First-principles data

* Ni4IrCu2 in C2/m: HSE06 Debye temperature from elastic wave velocities 410.9 K
* HfMnIrRh in F-43m: SOGGA11 Debye temperature from elastic wave velocities 266.1 K
* PtPd2Ga in P4/mmm: r2SCAN Debye temperature from elastic wave velocities 282.9 K
* Rh4NiAgAl6 in C2/m: PBEsol Debye temperature from elastic wave velocities 392.5 K